{"compound": "KOsH2Br8", "space_group": "P-1", "method": "HSE06", "calculated E_g (direct) [eV]": 1.62}
{"compound": "CuNi2F6", "space_group": "C2/m", "method": "r²SCAN+U", "nearest-neighbour bond length d(Cu–F) [Å]": 1.90, "nearest-neighbour bond length d(Ni–F) [Å]": 1.96}
{"compound": "Ba2Au3Zn4Sn", "space_group": "P-4m2", "method": "r2SCAN", "optical dielectric constant (real part, 633 nm)": -9.5, "imaginary dielectric function ε_2(633 nm)": 20}
{"compound": "WBa₂F₈", "space_group": "C2/m", "method": "r²SCAN+U", "effective density of states in the valence band at 300 K [cm^-3]": 9.4e+20, "energy separation to the next valence band of the same spin [eV]": 0.31, "ΔE to VB top of opposite spin [eV]": 2.62}
{"compound": "Al₃AcEuO₇", "space_group": "P2₁", "method": "r²SCAN+U", "average on-site plus induced spin moment μ_s per Eu [μ_B]": 6.99}
{"compound": "CuAlSeS", "space_group": "I212121", "method": "r2SCAN", "nearest-neighbour bond length d(Al–S) [Å]": 2.28, "nearest-neighbour bond length d(Cu–S) [Å]": 2.30, "nearest-neighbour bond length d(Al–Se) [Å]": 2.38}
{"compound": "chalcopyrite MgGeAs₂", "method": "r2SCAN", "⟨V_Bader⟩(Mg) [Å3]": 7.3, "⟨V_Bader⟩(Ge) [Å3]": 19.4, "⟨V_Bader⟩(As) [Å3]": 36.0}
{"compound": "C₁₆H₈Ag₂F₆N₂O₄", "space_group": "C2/c", "method": "HSE06", "calculated VBM–CBM gap [eV]": 2.40}
{"compound": "Zn₂Mg₇", "space_group": "P3̄m1", "method": "r2SCAN", "nearest-neighbour bond length d(Mg–Zn) [Å]": 2.79, "nearest-neighbour Mg–Mg distance [Å]": 2.91}
{"compound": "Ca3GaSb3", "space_group": "Cmce", "method": "HSE06", "calculated VBM–CBM gap [eV]": 0.38}
{"compound": "MgNiP", "space_group": "P4/nmm", "method": "r2SCAN", "mean net atomic charge of Mg from Bader analysis [e]": 1.64, "mean net atomic charge of Ni from Bader analysis [e]": -0.15, "mean net atomic charge of P from Bader analysis [e]": -1.49}
{"compound": "KLiSiAs2", "space_group": "C2/m", "method": "r²SCAN shifted to the HSE06 gap", "RI (589 nm, ⊥ bc plane)": 2.82, "n_b(589 nm)": 2.94, "n (E ∥ c, λ = 589 nm)": 3.16}